{"compound": "K2MoO4 (potassium orthomolybdate)", "space_group": "C2/m, no. 12", "system": "(100) surface", "method": "r2SCAN+rVV10", "specific surface energy [J/m^2]": 0.37}
{"compound": "Zn5Ga12O2N14(310) surface", "space_group": "Pm, no. 6", "method": "r²SCAN", "specific surface energy [J/m^2]": 1.64}
{"compound": "ordered Ba0.5Ca0.5Ga2(0001) surface", "space_group": "P6/mmm, no. 191", "method": "r²SCAN", "specific surface energy [J/m^2]": 0.94}
{"compound": "TlY2Te4 (thallium yttrium telluride)", "space_group": "R-3m, no. 166", "system": "(0001) surface", "method": "r2SCAN+rVV10", "specific surface energy [J/m^2]": 0.16}
{"compound": "Ca2(O2)F2(11-1) surface", "space_group": "C2/m, no. 12", "method": "r2SCAN+rVV10", "specific surface energy [J/m^2]": 0.67}
{"compound": "NiBeSi (nickel beryllium silicide)", "space_group": "F-43m, no. 216", "system": "(111) surface, NM calculation", "method": "r²SCAN", "specific surface energy [J/m^2]": 1.28}
{"compound": "TiTaO4 (titanium tantalum oxide)", "space_group": "Pmc21, no. 26", "system": "(010) surface", "method": "PBEsol", "specific surface energy [J/m^2]": 0.46}
{"compound": "SrMo5O8 (strontium molybdenum oxide)", "space_group": "P21/c, no. 14", "system": "(011) surface", "method": "r²SCAN", "specific surface energy [J/m^2]": 1.11}
{"compound": "Sc3SiSe2(130) surface", "space_group": "Immm, no. 71", "method": "r²SCAN", "specific surface energy [J/m^2]": 0.69}
{"compound": "MnBeB3 (manganese beryllium boride)", "space_group": "Pmn21, no. 31", "system": "(010) surface, NM calculation", "method": "r²SCAN", "specific surface energy [J/m^2]": 2.81}
{"compound": "Sb3AsSe5S(01-13) surface", "space_group": "P3m1, no. 156", "method": "r2SCAN+rVV10", "specific surface energy [J/m^2]": 0.31}
{"compound": "TiP2O6S(100) surface", "space_group": "Fdd2, no. 43", "method": "r2SCAN+rVV10", "specific surface energy [J/m^2]": 0.64}
{"compound": "La3Y9Sc7Al12SbO48(10-11) surface", "space_group": "R3, no. 146", "method": "r²SCAN", "remark": "may be polar", "specific surface energy [J/m^2]": 1.79}
{"compound": "CoBe2", "space_group": "P-62m", "system": "(11-21) surface, no spin", "method": "r²SCAN", "specific surface energy [J/m^2]": 2.84}
{"compound": "K6Mg3As4S13", "space_group": "R3c", "system": "(01-12) surface", "method": "r²SCAN", "remark": "may be polar", "specific surface energy [J/m^2]": 0.38}
{"compound": "Ga5Si2As5(001) surface", "space_group": "P-421c, no. 114", "method": "r²SCAN", "specific surface energy [J/m^2]": 0.57}
{"compound": "GeS (germanium(II) sulfide)", "space_group": "P63mc, no. 186", "system": "(20-21) surface", "method": "r²SCAN", "specific surface energy [J/m^2]": 0.24}
{"compound": "InTaO3", "space_group": "Fd-3m", "system": "(331) surface", "method": "r²SCAN", "specific surface energy [J/m^2]": 0.98}
{"compound": "α-germanium(II) telluride(01-12) surface", "method": "r2SCAN+rVV10", "specific surface energy [J/m^2]": 0.37}
{"compound": "RuN3F2(60-5) surface", "space_group": "C2/m, no. 12", "method": "r2SCAN+rVV10", "specific surface energy [J/m^2]": 0.13}
{"compound": "Rh3ZnGa2", "space_group": "P4/mmm", "system": "(103) surface", "method": "r²SCAN", "specific surface energy [J/m^2]": 1.77}
{"compound": "Mg3Zn(O2)4", "space_group": "R-3", "system": "(11-23) surface", "method": "r²SCAN", "specific surface energy [J/m^2]": 1.42}
{"compound": "intermetallic YCuZn4(30-31) surface", "space_group": "P-6m2, no. 187", "method": "PBEsol", "specific surface energy [J/m^2]": 1.50}
{"compound": "LiCo3Ni4Si14", "space_group": "Immm", "system": "(071) surface, no spin", "method": "r²SCAN", "specific surface energy [J/m^2]": 1.26}
{"compound": "PtB (platinum monoboride)", "space_group": "P63/mmc, no. 194", "system": "(20-21) surface", "method": "r²SCAN", "specific surface energy [J/m^2]": 0.53}
{"compound": "SrCa2PbSe4 (strontium calcium lead selenide)", "space_group": "P4/mmm, no. 123", "system": "(110) surface", "method": "r²SCAN", "specific surface energy [J/m^2]": 0.53}
{"compound": "intermetallic MgAl3(20-21) surface", "space_group": "P3m1, no. 156", "method": "r²SCAN", "specific surface energy [J/m^2]": 0.85}
{"compound": "LiTi6C5O2", "space_group": "R3m", "system": "(0001) surface", "method": "r²SCAN", "specific surface energy [J/m^2]": 0.82}
{"compound": "fluorite-type copper dialuminide(111) surface", "method": "r²SCAN", "specific surface energy [J/m^2]": 1.42}
{"compound": "Tl2NiTiO6", "space_group": "P21/c", "system": "(010) surface", "method": "r²SCAN", "specific surface energy [J/m^2]": 0.99}
{"compound": "CsW(O2)F5(11-1) surface", "space_group": "C2, no. 5", "method": "r2SCAN+rVV10", "specific surface energy [J/m^2]": 0.18}
{"compound": "Sr2ZnTaO6 (strontium zinc tantalum oxide)", "space_group": "R-3, no. 148", "system": "(20-25) surface", "method": "r2SCAN+D3", "specific surface energy [J/m^2]": 1.07}